First-principles data

r²SCAN+rVV10 predicts that InAlNbSe5 (P-1) has a volumetric mass density of 5.14 g/cm^3, an E_compound − E_competing phases of 20 meV per atom, a cohesive energy (E_coh) of 4.22 eV atom⁻¹ and a density of states at the Fermi energy of 0.11 per eV per atom.
r²SCAN+rVV10 gives CdTe (Pnnm, No. 58) an E_f of -0.48 eV atom⁻¹. Measurements on CdTe (F-43m) find a formation enthalpy of -92 kJ/mol (298 K).
r2SCAN meta-GGA predicts that Al3B8 (Fmmm, No. 69) has a calculated energy gap of 0.00 eV.
r²SCAN+rVV10 gives Ga2GeTe4 (P212121, No. 19) a volumetric mass density of 5.69 g/cm^3 and a cohesive energy (E_coh) of 3.06 eV atom⁻¹.
r2SCAN meta-GGA gives In2HfO5 (P21/c) a volumetric mass density of 8.09 g/cm^3, an E_compound − E_competing phases of 66 meV per atom and a cohesive energy (E_coh) of 5.69 eV atom⁻¹.
r²SCAN+rVV10 predicts that Cu4Mo4S7 (Pc, No. 7) (NSP calculation) has a V/N of 16.2 Å^3/atom.
r2SCAN meta-GGA predicts that Na4CdOF4 (P42/m, No. 84) has a V/N of 12.3 Å^3/atom.
r2SCAN meta-GGA gives Fe5Pd (P4/nmm, No. 129) a volumetric mass density of 8.61 g/cm^3, an E_compound − E_competing phases of 0 meV per atom, a cohesive energy (E_coh) of 4.62 eV atom⁻¹ and a density of states at the Fermi energy of 0.64 per eV per atom.
r²SCAN+rVV10 predicts that Zn3SnO5 (Pmn21, No. 31) has an E_f of -1.75 eV atom⁻¹.
r2SCAN meta-GGA predicts that Li5BiO (Pna21, No. 33) has a net magnetization of 0.00 μB/atom.
r²SCAN+rVV10 predicts that Ca2RuO3(OH)3 (R3) has a V/N of 10.6 Å^3/atom.
r²SCAN+DMFT at 600 K with a fixed double counting gives mackinawite (FeS) (double counting: fixed, bands: r2scan, kelvin: 600) a proportion of states on the magnetic ions at the poorer edge of the DMFT band gap, defined as 0 if the gap is absent or set by a broad band of 0.00 %.
DFT (PBEsol) gives the (001) surface of Mo(N3)2N (P4mm) a γ_surf of 0.15 J/m².
r2SCAN meta-GGA predicts that Hf2MnAl3 (R-3m, No. 166) has a calculated energy gap of 0.00 eV.
r²SCAN+rVV10 gives TlIn3Al4Se8 (P-1, No. 2) (remark: the crystal is unstable) a decomposition energy for Se(s) loss of 1.63 eV per Se atom.
r²SCAN+rVV10 gives ZnMn3Te4 (P4/nmm, No. 129) a net magnetization of 0.00 μB/atom.
HSE06 hybrid DFT gives MgCdGe2As2P2 (C2, No. 5) a calculated energy gap of 1.68 eV.
r2SCAN meta-GGA gives the (201) surface of CaNi4P2 (P42/mnm) (no spin) a work function Φ of 3.92 eV.
r²SCANh gives GaTiSbO6 (P-421m, No. 113) a calculated direct band gap of 3.87 eV, a calculated electronic band gap Eg with SOC included of 3.87 eV, a volumetric mass density of 5.83 g/cm^3 and an E_compound − E_competing phases of 26 meV per atom.
r²SCAN+U gives Ni2CrGeO6 (P1, No. 1) a net magnetization of 0.00 μB/atom.
r²SCAN+DMFT at 600 K with U = 4 eV and a fixed double counting, paramagnetic predicts that LaNi8 (R-3m, No. 166) (u: 4.0, double counting: fixed, bands: r2scan, kelvin: 600) has an Eg (DMFT, paramagnetic) of 0.0 eV, a m*/m_band (DMFT) of 1.31, a DMFT Sommerfeld coefficient Cel/T per formula unit of 45.4 mJ/(mol K²), a maximum single-axis long-lived local moment of the paramagnetic phase from DMFT of 0.42 Bohr magnetons and a maximum instantaneous local moment along a single axis (DMFT) of 1.05 Bohr magnetons.
r²SCAN+rVV10 gives ScAg3Sb2 (P-3m1) an E_f of -0.26 eV atom⁻¹.
r²SCAN+rVV10 predicts that CrSbSe3 (Pnma, No. 62) has a shear modulus of elasticity of 25 GPa and a modulus of elasticity of 63 GPa.
HSE06 hybrid DFT gives Be3Al2B3P3O18 (P-62c) an E_f of -2.62 eV atom⁻¹.
G0W0 with the Bethe-Salpeter equation (from r²SCAN) predicts that LiMgVO4 (Cmcm, No. 63) has a lowest zero-momentum exciton energy EX (G0W0/BSE) of 4.11 eV and a calculated exciton binding energy included in the optical gap of 2.07 eV.
r²SCAN+rVV10 predicts that a (010) slab of AgAsS (Pnma, No. 62) has a γ_surf of 0.53 J/m².
r2SCAN meta-GGA gives V3Cr5Ag2 (P4mm, No. 99) (remark: the magnetic order is undecided) a maximum local magnetic moment of 3.08 Bohr magnetons, a magnetization of 0.00 T and an unsigned degree of spin polarisation at EF of 0.00 %.
r2SCAN meta-GGA predicts that FeRu4AlB2 (P-6m2, No. 187) has a V/N of 11.8 Å^3/atom.
r2SCAN meta-GGA predicts that LaScHfO5 (P21) has an E_f of -3.79 eV atom⁻¹.
r2SCAN meta-GGA predicts that ZnAlAsTe (R3m, No. 160) has a net magnetization of 0.00 μB/atom.
r²SCAN+rVV10 gives PtTi2Te4 (P3, No. 143) (remark: the magnetic order is undecided) a maximum local magnetic moment of 0.06 Bohr magnetons, a magnetization of 0.00 T, an unsigned degree of spin polarisation at EF of 8 % and an E(lowest non-FM order) − E(FM) of 0.2 meV per magnetic atom.
r²SCAN+rVV10 predicts that a (21-30) slab of Cr2Mn (P-3m1, No. 164) has a γ_surf of 2.17 J/m².